According to r2SCAN, SrHfPb2O6 (space group F-43m) has a volume of 14.5 Å³/atom.
At the HSEsol level, SrAl2ZrO6 (space group P4/mmm) shows a calculated smallest direct gap of 3.745 eV.
At the PBEsol level, ZnNi<sub>4</sub>Pt (space group Cmmm, no. 65) (no spin) shows a density of states within about 0.2 eV of the Fermi level of 1.672 states/eV per atom and an energy relative to the ferromagnetic start of 13.64 meV per Ni atom.
At the PBEsol level, Hf8V (space group I4/mmm) (on the lattice of Nb8V) shows a density of states within about 0.2 eV of the Fermi level of 1.363 states/eV per atom.
At the PBEsol level, SnCaBaO<sub>4</sub> (space group Cmc2<sub>1</sub>, no. 36) shows a formation energy of -2.46 eV/atom.
At the PBEsol level, FeTaN<sub>4</sub> (space group P2<sub>1</sub>2<sub>1</sub>2, no. 18) (on the lattice of FeRuN4) (remark: doubtful: this method may have relaxed the cell to another structure than the given one) shows a density of states within about 0.4 eV of the Fermi level of 0.621 states/eV per atom.
At the RPA@r2SCAN level, NbInCN (space group P-6m2, no. 187) shows a formation energy of 0.07 eV/atom.
According to PBEsol, Mg2AgAuO4 (space group Cmmm) has a formation energy of -1.36 eV/atom.
At the rMS-RPBEl level, ScLu<sub>3</sub>Sb<sub>4</sub> (space group Pm-3m, no. 221) (+3% uniaxial strain along [111], other dimensions held) shows a reflectance at 589 nm of 44.97 %, a refractive index at 589 nm of 3.732, a refractive index at 193 nm of 1.560 and an extinction coefficient at 193 nm of 2.124.
At the r2SCAN+rVV10 level, CoAsS3 (space group C2/m) (on the lattice of CoPS3) shows a density of states within about 0.2 eV of the Fermi level of 0.120 states/eV per atom.
According to SevenNet-l3i5 (machine-learned potential), Ca2Au5Al2 (space group P4/mmm) (-1% biaxial strain in the (100) plane) has an energy relative to the unstrained cell of 0.776 meV/atom and a mean in-plane stress, positive in tension of -0.635 GPa.
At the r2SCAN+SOC level, MgTl<sub>2</sub>Br<sub>2</sub>Cl<sub>2</sub> (space group I4/mmm, no. 139) shows a mean electron effective mass of 0.54 m_e.